{"compound": "loss of one H atom from adsorbed CHNH2 to the surface, forming CNH2* and H*, on Si-terminated WSi2(112) in the tetragonal phase", "method": "harmonic transition-state theory on optB88-vdW//rev-vdW-DF2", "remark": "the same calculation in rev-vdW-DF2 missed its lab check on barriers", "lg(k_rev/s⁻¹) at 300 °C, site-normalised, unit coverages": 3.4}
{"compound": "reaction SiH2I2* → SiH2I* + I* on Si-terminated ZrSi2(021) (axes c < a < b)", "method": "harmonic transition-state theory on RPBE//rev-vdW-DF2", "lg(k_rev/s⁻¹) at 300 °C, site-normalised, unit coverages": -1.8, "common logarithm of the reaction probability per molecule striking the surface from the gas at 300 °C": -7.4}
{"compound": "reaction Mo((CH3)3CN)* → MoN* + CH3C(CH3)CH3* on Mo/N-terminated β-Mo2N(001)", "method": "harmonic transition-state theory on r²SCAN+rVV10//rev-vdW-DF2", "remark": "the same calculation in rev-vdW-DF2 missed its lab check on barriers; the barrier may be too low, as DFT didn't follow the whole path", "lg(k_rev/s⁻¹) at 300 °C, site-normalised, unit coverages": -1.5}
{"compound": "SiH4* → SiH3* + H* on Mo(110) precovered with 6.2 Br/nm²", "system": "slab area 1.12 × 10⁻¹⁴ cm² per cell", "method": "harmonic transition-state theory on RPBE//rev-vdW-DF2", "remark": "an adsorbed state may be short-lived", "lg(k_rev/s⁻¹) at 300 °C, site-normalised, unit coverages": 5.6}
{"compound": "acac-release step SiH3OC(CH3)(CHC(CH3)(O))* ⟶ acac* + SiH3* at the Ru(10-15) surface", "system": "acac: acetylacetonate", "method": "harmonic transition-state theory on optB88-vdW//rev-vdW-DF2", "remark": "the same calculation in rev-vdW-DF2 missed its lab check on barriers; it probably has a faster way to split; only an estimate, as no saddle converged; a reactant or product has no intact minimum", "lg(k_rev/s⁻¹) at 300 °C, site-normalised, unit coverages": -8.8}
{"compound": "Al(C2H5)3* + CuCl* → Al(C2H5)3Cl* + Cu* on θ-CuAl2(001) (Al termination)", "method": "harmonic transition-state theory on RPBE//rev-vdW-DF2", "remark": "the surface itself rearranges; further bonds break past the saddle", "lg(k_rev/s⁻¹) at 300 °C, site-normalised, unit coverages": 6.2}
{"compound": "the reaction SiCl2I* → SiCl2* + I* on Si-terminated C49-TiSi2(021) (axes a < c < b)", "method": "harmonic transition-state theory on optB88-vdW//rev-vdW-DF2", "remark": "the same calculation in rev-vdW-DF2 missed its lab check on barriers", "lg(k_rev/s⁻¹) at 300 °C, site-normalised, unit coverages": 3.7}
{"compound": "H2O* + I* -> HI* + OH* step on the Si-terminated NiSi2(111) slab", "method": "harmonic transition-state theory on RPBE//rev-vdW-DF2", "remark": "no saddle was found on the path", "lg(k_rev/s⁻¹) at 300 °C, site-normalised, unit coverages": 12.4}
{"compound": "the reaction CH2NH2* → CHNH2* + H* on Si-terminated tetragonal MoSi2(112)", "method": "harmonic transition-state theory on r²SCAN+rVV10//rev-vdW-DF2", "remark": "the same calculation in rev-vdW-DF2 missed its lab check on barriers; the surface itself rearranges", "lg(k_rev/s⁻¹) at 300 °C, site-normalised, unit coverages": 1.9}
{"compound": "cyclo[CH(SiI)CHCHCHCH]* ⟶ (Cp)* + SiI* on NbSi2(10-12) with Si termination", "method": "harmonic transition-state theory on r²SCAN+rVV10//rev-vdW-DF2", "remark": "the same calculation in rev-vdW-DF2 missed its lab check on barriers; a pose with a barely broken bond is lower; the barrier may be too low, as DFT didn't follow the whole path", "lg(k_rev/s⁻¹) at 300 °C, site-normalised, unit coverages": 4.2}
{"compound": "reaction Ir(EtCp)(cod)* → Ir(cyclo[C(CHCH3)CHCHCHCH])(cod)* + H* on Ir(111)", "system": "cod: 1,5-cyclooctadiene", "method": "harmonic transition-state theory on RPBE//rev-vdW-DF2", "lg(k_rev/s⁻¹) at 300 °C, site-normalised, unit coverages": -5.6, "common logarithm of the reaction probability per molecule striking the surface from the gas at 300 °C": -16.3}
{"compound": "surface reaction PF_ad → F_ad + P_ad on the Ni termination of δ-Ni2Si(100) (unit cell with b < a < c)", "method": "harmonic transition-state theory on optB88-vdW//rev-vdW-DF2", "remark": "the same calculation in rev-vdW-DF2 missed its lab check on barriers; the surface itself rearranges", "lg(k_rev/s⁻¹) at 300 °C, site-normalised, unit coverages": 1.7}
{"compound": "dissociation of cyclo[C(CH3)(SiCl2)CHCHCHCH]* into cyclo[C(CH3)(SiCl)CHCHCHCH]* and Cl* on Sc/Si-terminated ScSi(010) (c < a < b setting)", "method": "harmonic transition-state theory on optB88-vdW//rev-vdW-DF2", "remark": "the same calculation in rev-vdW-DF2 missed its lab check on barriers; the program warned about an electronic state; a lower minimum than the products' lies just after the saddle", "lg(k_rev/s⁻¹) at 300 °C, site-normalised, unit coverages": 12.4}
{"compound": "H2O(a) + O(a) → 2 OH(a) step at the CoSi2(111) surface terminated by Si atoms", "method": "harmonic transition-state theory on optB88-vdW//rev-vdW-DF2", "remark": "the same calculation in rev-vdW-DF2 missed its lab check on barriers; a lower minimum than the products' lies just after the saddle; no saddle, as the path falls straight to the products", "lg(k_rev/s⁻¹) at 300 °C, site-normalised, unit coverages": 3.8}
{"compound": "SiH3CH2CHCH2* → CH2CHCH2* + SiH3* step on the Si-terminated IrSi(011) surface, indexed with b < a < c", "method": "harmonic transition-state theory on RPBE//rev-vdW-DF2", "remark": "it probably has a faster way to split", "lg(k_rev/s⁻¹) at 300 °C, site-normalised, unit coverages": -9.7, "common logarithm of the reaction probability per molecule striking the surface from the gas at 300 °C": -17.3}
{"compound": "decomposition of Ti(N(CH3)2)4* to Ti(N(CH3)2)3* and N(CH3)2* on the aluminum-terminated (110) surface of Al3Ti", "method": "harmonic transition-state theory on RPBE//rev-vdW-DF2", "remark": "the barrier may be too low, as DFT didn't follow the whole path", "lg(k_rev/s⁻¹) at 300 °C, site-normalised, unit coverages": -2.6, "common logarithm of the reaction probability per molecule striking the surface from the gas at 300 °C": -20.1}
{"compound": "SiI2CH2CHCH2(a) → SiICH2CHCH2(a) + I(a) on NiSi(111)-Ni/Si", "method": "harmonic transition-state theory on optB88-vdW//rev-vdW-DF2", "remark": "the same calculation in rev-vdW-DF2 missed its lab check on barriers; the surface itself rearranges", "lg(k_rev/s⁻¹) at 300 °C, site-normalised, unit coverages": 7.1}
{"compound": "AlH(CH3)2Cl* + Ti(CH3)Cl2* ⟶ Ti(CH3)2Cl2* + AlH(CH3)Cl* step at the Al-terminated γ-TiAl (110) slab", "method": "harmonic transition-state theory on r²SCAN+rVV10//rev-vdW-DF2", "remark": "the same calculation in rev-vdW-DF2 missed its lab check on barriers; close to its periodic image, so may depend on the cell's size; a lower path, on which other bonds change too, may exist; the barrier may be far too high, as the path may not begin at the reactant's lowest pose; only an estimate, as no saddle converged; the slab's lower magnetic state isn't used", "lg(k_rev/s⁻¹) at 300 °C, site-normalised, unit coverages": 2.6}
{"compound": "the reaction cyclo[BBB]* → BBB* on Rh(211)", "method": "harmonic transition-state theory on rev-vdW-DF2", "remark": "this method missed its lab check on barriers; the surface itself rearranges; the saddle has no imaginary mode on a rigid slab; the barrier may be too low, as DFT didn't follow the whole path", "common logarithm of the rate constant of the back reaction in s⁻¹ at 300 °C": 5.2}
{"compound": "CH3Br(a) → CH3(a) + Br(a) on TiN(100)-N/Ti", "method": "harmonic transition-state theory on RPBE//rev-vdW-DF2", "lg(k_rev/s⁻¹) at 300 °C, site-normalised, unit coverages": -3.5, "common logarithm of the reaction probability per molecule striking the surface from the gas at 300 °C": -5.5}
{"compound": "the reaction Al(CH3)3* → Al(CH3)2* + CH3* on Al/Ni-terminated NiAl(110) precovered with 7.5 Cl per nm²", "system": "0.94 nm² cell", "method": "harmonic transition-state theory on RPBE//rev-vdW-DF2", "remark": "the layer rearranges into a higher form than its reference, and a lower one may exist", "lg(k_rev/s⁻¹) at 300 °C, site-normalised, unit coverages": 2.2}
{"compound": "the reaction CCCCC* → CCC* + C2* on Al/Co-terminated CoAl(110)", "method": "harmonic transition-state theory on RPBE//rev-vdW-DF2", "remark": "the program warned about an electronic state", "lg(k_rev/s⁻¹) at 300 °C, site-normalised, unit coverages": 2.1}
{"compound": "the reaction CCCCC* → CCC* + C2* on Si-terminated PtSi(011) (axes b < a < c)", "method": "harmonic transition-state theory on rev-vdW-DF2", "remark": "this method missed its lab check on barriers; the surface itself rearranges; a much lower path may exist", "lg(k_rev/s⁻¹) at 300 °C, site-normalised, unit coverages": 2.2}
{"compound": "HfNF* → HfF* + N* on the Hf/N-terminated HfN(100) surface", "method": "harmonic transition-state theory on r²SCAN+rVV10//rev-vdW-DF2", "remark": "the same calculation in rev-vdW-DF2 missed its lab check on barriers; the program warned about an electronic state; the saddle has no imaginary mode on a rigid slab", "lg(k_rev/s⁻¹) at 300 °C, site-normalised, unit coverages": 7.9}